Computed values

| formula | space group | system | functional | remark | result |
|---|---|---|---|---|---|
| a-In–Ga–Zn–O with cation ratio In:Ga:Zn = 2:1:2 | - | nearest metal to an H on metal at an O vacancy holding two H (charge 0) | LAK on r2SCAN geometries | such values missed their lab check; a learned potential made the glass; most sites include a lasting rearrangement of the glass | magnitude of the ⁶⁷Zn quadrupole coupling constant C_Q, averaged over 4 sites where the metal is Zn 23.6 MHz; 4-site minimum of the magnitude of C_Q = eQV_zz/h for Zn-67 where the atom in question is Zn 12.2 MHz; unsigned ⁶⁷Zn QCC (C_Q), max. over 4 Zn sites 31.1 MHz; SD (1σ) of abs(C_Q) for ⁶⁷Zn over 4 Zn sites 8.2 MHz |
| amorphous HfO2 on monolayer WS2 | - | O vacancy (charge +2; 5.2 Å into the amorphous HfO2 from the interface; nearest its centre are O at 1.9 Å, O at 2.0 Å and O at 2.3 Å) in a stack | PBEsol on HSE06+D3(BJ) geometries | atoms' shifts narrowly missed their lab check; one small model of the interface; includes a wider rearrangement of the stack | defect-induced initial-state ΔEB(Hf 4f) for one atom at a distance of 3.5 Å from the defect center 0.14 eV; defect-induced O 1s BE shift without final-state effects (one atom 3.6 Å from the defect center, lower signed value of the 2 site types there) 0.20 eV; defect-induced O 1s core-level binding energy shift (initial-state approximation, single atom at 3.6 Å from the defect centre, higher-valued of 2 groups there) 0.48 eV; defect-induced O 1s BE shift without final-state effects (one atom 3.8 Å from the defect center, lower signed value of the 2 site types there) 0.27 eV; defect-induced O 1s core-level binding energy shift (initial-state approximation, single atom at 3.8 Å from the defect centre, higher-valued of 2 groups there) 0.72 eV |
| adsorbate-free monoclinic ZrO2(-111) surface | - | ordered monolayer of the alcohol C4H10O (R-OH → RO* + H*, R = butyl, H* on a surface anion) | r2SCAN+rVV10 on rev-vdW-DF2 geometries | this kind of calculation missed its lab check; at one density or more, protons moved, so the layer isn't quite the equation's product | packing density with the lower energy per molecule (2.25 vs. 4.51) 2.25 molecules/nm² |
| hydroxylated monoclinic HfO2(-111) slab carrying 2.3 terminal OH groups, 2.3 bridging OH groups and 2.3 H2O molecules per square nanometer of surface | - | C atom (in C8H26N4Zr; bonded to 3 H and N; one of 8 alike) of reacted Zr(NMe2)4 (turned into C8H26N4Zr (with H2 from the slab, on O)), at a coverage of 0.76/nm² | PBEsol ΔSCF on r2SCAN+rVV10 geometries | its lab check passed, but had no case like this; other products may be lower | C 1s binding energy (referenced to the vacuum level of the adsorbate-free surface, calibrated to one measured line) 290.99 eV |
| 2H-WS2 (P63/mmc) with Sb on 2.08% of the S sites (7.7×10²⁰ cm⁻³) | - | bulk layered crystal, periodic array of neutral dopants, at the undoped r2SCAN+rVV10 lattice, no spin-orbit coupling | LAK on r2SCAN+rVV10 geometries | not checked against measurements | zone-folding-corrected Fermi velocity ratio vF(doped)/vF(undoped band) 0.87; spectral weight of the unfolded band at the Fermi surface 78 %; Sb band character at EF 7.2 %; Fermi-surface band character from the original atom on the dopant site, before substitution 0.7 % |
| amorphous La2Si2O7 | - | reaction Si-O + HF → Si-F + H-O of one molecule with one Si-O bond, lowest found in a search over such bonds | r2SCAN on r2SCAN+rVV10 geometries | the same calculation in r2SCAN+rVV10 missed its lab check on reaction energies; a learned potential made the glass; the search is unsure in glasses with a metal | energy change on reaction, starting from the free gas and the gas-free glass (negative when favoured) -1.17 eV |
| diffusion of the pair of substitutional S and a vacancy on Si sites along the coincidence interface of tetragonal MoSi2(110) with Si-terminated 3C-SiC(111) | - | 4:9 surface unit cells, twist angle 0.1°, in-plane strain in SiC of -2% and -2.3% | RPBE | the same calculation in r2SCAN missed its lab check; an idealized interface | diffusion barrier along [-111] 2.22 eV; in-plane hopping barrier perpendicular to [-111] 2.22 eV; migration barrier along the easiest direction, referenced to bulk 1.18 eV; migration barrier in the easiest direction minus the bulk's, plus the segregation energy -0.62 eV |
| W-doped MgZnO2 (Pmc2₁), 12.5% W_Zn, 2.6×10²¹ cm⁻³ | - | ordered alloy, periodic neutral dopants, undoped r2SCAN lattice, site symmetry m, no SOC | r²SCAN | not checked against measurements; the host is distorted throughout the cell; another form is close in energy, and other methods may prefer it; the valence band edge is ill-defined | energy of the lowest majority-spin VBM-derived level relative to the undoped VBM -0.529 eV; majority-spin spectral weight of the lowest VBM sublevel 10 %; energy shift on doping of the second-lowest component of the split valence band maximum in the majority-spin channel -0.078 eV; share of the valence-band-edge spectral weight in its second-lowest split component (majority spin) 41 % |
| Ru(0001), with a quarter layer of O in hcp hollows (2×2) | - | surface Ru atom (bonded to 9 Ru, and to Cl and W of the adsorbate; 1.1 Å below the adsorbate-free surface's top heavy atom) beside reacted WCl6 (split into Cl4W (on O and Ru) and 2 × Cl (on Ru)), coverage 0.99 per nm² | RPBE ΔSCF on r2SCAN+rVV10 geometries | its lab check passed, but had no case like this; other products may be lower | EB(Ru 3d5/2) (EF = 0, calibrated to one experimental line) 279.75 eV; Ru 3d5/2 binding energy shift relative to the substrate peak -0.24 eV |
| Mo | Im-3m, no. 229 | substitutional La atom | RPBE on r2SCAN geometries | not checked against measurements | solution energy of La relative to bulk La 3.00 eV |
| zinc-blende GaAs | - | complex formed by a Ga-on-As antisite and a Ga-on-As antisite, charge +1, spin 1/2, about Cs symmetry, nucleus: As with 4 Ga at 2.45 to 2.47 Å, 3.39 Å from the atom with the most spin, mean of 2 alike | DD-PBE0 on HSE06 geometries | the ground state is unsure | eQV_zz/h at the ⁷⁵As nucleus 45.7 MHz; spin density integrated over the atom's Voronoi cell 0.056 electrons |
| hydroxylated rutile SnO2(110), with 4.7 terminal OH and 4.7 bridging OH per nm² | - | reaction O-H* + O-ZnEt* → (O)2Zn* + C2H6 (later ligand exchange; following O-H* + ZnEt2 → O-ZnEt* + C2H6; the grafted Zn is bonded to one O and one OH of the surface), 1.29 nm² cell | rev-vdW-DF2//r2SCAN+rVV10 | r2SCAN+rVV10 missed its lab check on barriers; sensitive to the slab's thickness | reaction barrier 0.89 eV; backward barrier from the adsorbed products 0.70 eV |
| the reaction Al(CH3CH(CH2)CH3)2Cl* → Al(CH3CH(CH2)CH3)2* + Cl* on Al-terminated Ni2Al3(10-11) | - | - | r2SCAN+rVV10//rev-vdW-DF2 | the same calculation in rev-vdW-DF2 missed its lab check | activation barrier relative to the adsorbed reactant 0.28 eV; transition-state energy relative to the gas-phase reactant -1.80 eV |
| As_Ga close to the Al2O3–In0.5Ga0.5As(001) interface, In0.5Ga0.5As As-terminated | - | distance 5.4 Å into In0.5Ga0.5As from interface 2, As-terminated (001) lower face of In0.5Ga0.5As meeting Al2O3, site coordinated by 4 As | HSE | one site in one model; this method missed its lab check | defect effective U parameter centered on charge state +1 0.24 eV; defect effective U parameter centered on charge state 0 0.81 eV |
| Si3Ge (space group P-4m2) in which Tl replaces 3.12% of the Ge atoms (3.8×10²⁰ cm⁻³) | - | long-range-ordered alloy, regularly spaced neutral dopants, constrained to the pristine r2SCAN cell, no SO coupling | HSE06 on r2SCAN geometries | not checked against measurements | hole Fermi energy Ev − EF of the undoped host at equal hole density in the rigid-band approximation 0.180 eV; DOS(EF) of the pristine host under equivalent rigid-band hole doping 3.4e+21 per eV per cm³ |
| gas-phase ligand exchange Mo((CH3)3CN)2(N(CH3)2)2 + BH3 → MoH((CH3)3CN)2(N(CH3)2) + BH2N(CH3)2 | - | - | ωB97M-V//ωB97X-D3(BJ) | - | κ_Eckart (highest TS, 100 °C) 1; κ_Eckart (highest TS, 200 °C) 1; κ_Eckart (highest TS, 300 °C) 1; κ_Eckart (highest TS, 400 °C) 1 |
| gas-phase oxygen transfer Ir(C2H4)(acac) + N2O → IrO(C2H4)(acac) + N2 | - | acac: acetylacetonate | ωB97X-D3(BJ) | - | Ir-O distance (new bond, first product) 1.75 Å; Mayer bond order between the newly bonded Ir and O atoms in the first product 1.79; Hirshfeld partial charge on the Ir atom of the first product 0.31 e |
| a-In–Ga–Zn–O with cation ratio In:Ga:Zn = 1:4:1 | - | O atom (bonded to 1 In, 2 Ga and 1 Zn; 3.20 Å from the defect) at interstitial H (charge -1; as a hydroxyl; nearest metals Ga at 2.5 Å, Ga at 2.6 Å, In at 2.8 Å, Ga at 2.8 Å and Ga at 3.6 Å) | r²SCAN | such values missed their lab check; a learned potential made the glass; metals trap two of the electrons, and in HSE06 such forms are almost never as stable as charge +1 | oxygen-17 quadrupolar coupling C_Q -2.01 MHz; asymmetry parameter of the nuclear quadrupole interaction 0.84 |
| CF4 on the (100) surface of iridium | - | - | rev-vdW-DF2 | - | vibrational zero-point energy change accompanying adsorption 0.02 eV; Bader net charge Q_ads -0.03 e; ΔΦ_ads at an area of 1.19 nm² per adsorbate -0.06 eV; top harmonic vibrational frequency of the adsorbed species 1187 cm⁻¹ |
| missing oxygen atom near the interface of o-Hf0.5Zr0.5O2(100) on a-Al2O3 | - | site bonded to 2 Hf and 1 Zr, 2.1 Å on the orthorhombic Hf0.5Zr0.5O2 side of interface 1 | HSE | one site in one model; a metastable level; this method missed its lab check | position of the 0/-1 level above the valence-band top of orthorhombic Hf0.5Zr0.5O2 5.51 eV; trap depth ε(0/-1) below the o-Hf0.5Zr0.5O2 CBM 0.05 eV; (0/-1) charge transition level above the VBM of amorphous Al2O3 5.22 eV; separation between the amorphous Al2O3 conduction-band edge and the 0/-1 trap level, EC − Et 0.21 eV; position of the -1/-2 level above the valence-band top of orthorhombic Hf0.5Zr0.5O2 5.15 eV; trap depth ε(-1/-2) below the o-Hf0.5Zr0.5O2 CBM 0.42 eV |
| Ta2N | P-31m | Cd migration by the interstitial mechanism | optB86b-vdW on r2SCAN geometries | not checked against measurements | barrier to migration parallel to the (001) plane 1.19 eV; Em (3D) 2.86 eV; solution energy at the highest saddle point, relative to bulk Cd 9.83 eV |
| amorphous oxide of In and Ga in the atomic ratio 1:2 | - | O atom (bonded to 1 In and 2 Ga at 1.89 to 2.02 Å), no defects, quench #7 | LAK on r2SCAN geometries | such values missed their lab check; a learned potential made the glass | oxygen-17 quadrupolar coupling C_Q 4.01 MHz |
| diffusion of the pair of substitutional P and a vacancy on Si sites along the (110) twin boundary in MnP-type NiSi | - | - | r²SCAN | not checked against measurements | segregation energy referenced to the identical defect in bulk NiSi (negative values favor segregation) -0.73 eV |
| Pt substituted at the Ta position in non-crystalline Ta40W35Si25 | - | mean value over the sites sampled | RPBE on r2SCAN geometries | not checked against measurements; a learned potential made the glass; only 2 sites gave a value | substitution energy relative to bulk Pt and bulk Ta -0.19 eV |